formula; symmetry; system; theory; C_Q(¹¹B) [MHz]; quadrupolar asymmetry parameter η_Q; N↑ − N↓ in the atom's Voronoi cell [electrons]; p-orbital spin population in the atom's PAW sphere [electrons]
h-BN; P63/mmc; C on N's site next to C on N's site, at the measured lattice, charge -1, spin 1/2, about C2v symmetry, nucleus: B with 3 N at 1.43 to 1.46 Å, 2.91 Å from the atom with the most spin, mean of 2 alike; HSE06; 3.68; 0.17; -0.002; -0.002